Task: estimate the r2SCAN result for Nb vacancy diffusion in Nb2N [#162] (self-diffusion, rich limits set by the pure elements or spontaneous vacancies, ignoring other compounds) (remark: this method missed its lab check; diffusion in real samples may be far faster).
Answer: diffusion activation energy at the equilibrium vacancy concentration under Nb-rich conditions 6.05 eV and diffusion activation energy at the equilibrium vacancy concentration under N-rich conditions 4.48 eV

Q: What does PBEsol on r2SCAN geometries give for Ag diffusion by exchange with a vacancy in Ti [#194] (on Ti's site, paired with a vacancy of Ti) (remark: the same calculation in r2SCAN missed its lab check on differences between solutes)?
A: The activation energy for diffusion including vacancy formation, thermal equilibrium vacancies is 2.81 eV and the Q at fixed vacancy concentration is 0.60 eV.

Q: What does PBEsol on r2SCAN geometries give for Ta vacancy diffusion in Ta [#229] (self-diffusion)?
A: The activation energy for diffusion including vacancy formation, thermal equilibrium vacancies is 4.07 eV.

Q: What does RPBE on r2SCAN geometries give for Al vacancy diffusion in Ti2AlC [#194] (self-diffusion) (remark: the same calculation in r2SCAN missed its lab check; diffusion in real samples may be far faster)?
A: The diffusion activation energy at the equilibrium vacancy concentration, bulk Al reference is 3.56 eV.

Q: What does optB86b-vdW on r2SCAN geometries give for Al diffusion by exchange with a vacancy in TiSi2 [#70] (on Si's site, paired with a vacancy of Si, axes a < b < c, rich limits set by the pure elements or spontaneous vacancies, ignoring other compounds) (remark: the same calculation in r2SCAN missed its lab check; diffusion in real samples may be far faster)?
A: The diffusion activation energy at the equilibrium vacancy concentration under Ti-rich conditions is 2.36 eV and the diffusion activation energy at the equilibrium vacancy concentration under Si-rich conditions is 3.18 eV.

Q: What does RPBE on r2SCAN geometries give for Ag diffusion by exchange with a vacancy in MoN [#62] (on Mo's site, paired with a vacancy of Mo, axes b < c < a, rich limits set by the pure elements or spontaneous vacancies, ignoring other compounds) (remark: the same calculation in r2SCAN missed its lab check; the perfect host can distort, which makes this less sure; a structure wasn't relaxed in its final electronic state; diffusion in real samples may be far faster)?
A: The diffusion activation energy at the equilibrium vacancy concentration under Mo-rich conditions is 2.83 eV and the diffusion activation energy at the equilibrium vacancy concentration under N-rich conditions is 2.39 eV.

Q: What does PBEsol on r2SCAN geometries give for vacancy-mediated migration of silver in AlN<sub>2</sub>Ti [I4<sub>1</sub>/amd] (atomically ordered alloy, impurity substituting for nitrogen and paired with a vacant nitrogen site) (remark: the same calculation in r2SCAN missed its lab check; diffusion in real samples may be far faster)?
A: The equilibrium-vacancy diffusion activation energy with the chemical potential set by N2 is 6.30 eV.

Task: estimate the PBEsol on r2SCAN geometries result for Au diffusion by exchange with a vacancy in TaSi2 [#180] (on Ta's site, paired with a vacancy of Ta, rich limits set by the pure elements or spontaneous vacancies, ignoring other compounds) (remark: the same calculation in r2SCAN missed its lab check; an upper bound; diffusion in real samples may be far faster).
Answer: diffusion activation energy at the equilibrium vacancy concentration under Ta-rich conditions 8.50 eV and diffusion activation energy at the equilibrium vacancy concentration under Si-rich conditions 6.75 eV

Q: What does RPBE on r2SCAN geometries give for Au diffusion by exchange with a vacancy in Ti5Si3 [#193] (on Ti's site, paired with a vacancy of Ti, rich limits set by the pure elements or spontaneous vacancies, ignoring other compounds) (remark: the same calculation in r2SCAN missed its lab check; diffusion in real samples may be far faster)?
A: The diffusion activation energy at the equilibrium vacancy concentration under Ti-rich conditions is 4.90 eV and the diffusion activation energy at the equilibrium vacancy concentration under Si-rich conditions is 3.70 eV.

Task: estimate the RPBE on r2SCAN geometries result for Zn migration by the vacancy mechanism in NiAl [Pm-3m] (on Ni's site, paired with a vacancy of Ni, rich limits set by the pure elements or spontaneous vacancies, ignoring other compounds) (remark: the same calculation in r2SCAN missed its lab check; an upper bound; diffusion in real samples may be far faster).
Answer: diffusion activation energy at the equilibrium vacancy concentration under Ni-rich conditions 3.45 eV and diffusion activation energy at the equilibrium vacancy concentration under Al-rich conditions 2.41 eV

Q: What does RPBE on r2SCAN geometries give for Ag diffusion by exchange with a vacancy in RuAl [#221] (on Al's site, paired with a vacancy of Al, rich limits set by the pure elements or spontaneous vacancies, ignoring other compounds) (remark: the same calculation in r2SCAN missed its lab check; a structure wasn't relaxed in its final electronic state; a lower, disordered structure isn't counted; an upper bound; the vacancy wasn't relaxed in its final electronic state; diffusion in real samples may be far faster)?
A: The diffusion activation energy at the equilibrium vacancy concentration under Ru-rich conditions is 4.92 eV and the diffusion activation energy at the equilibrium vacancy concentration under Al-rich conditions is 6.19 eV.

Task: estimate the PBEsol on r2SCAN geometries result for Cu migration by the vacancy mechanism in Cu [Fm-3m] (self-diffusion).
Answer: activation energy for diffusion including vacancy formation, thermal equilibrium vacancies 2.07 eV